{"formula": "BaSrBi5Sb", "sg": "P4/mmm, No. 123", "xc": "GGA-PBE", "remark": "doubtful: the cell and its end members may not have kept one structure", "mixing enthalpy with respect to P4/mmm BaSrBi6 and P4/mmm BaSrSb6 [meV per atom]": -4.252}
{"formula": "BaSrBi3Sb3", "sg": "P-4m2, No. 115", "xc": "MACE-MPA-0 (machine-learned potential)", "remark": "doubtful: the cell and its end members may not have kept one structure", "mixing enthalpy with respect to P4/mmm BaSrBi6 and P4/mmm BaSrSb6 [meV per atom]": 2.457}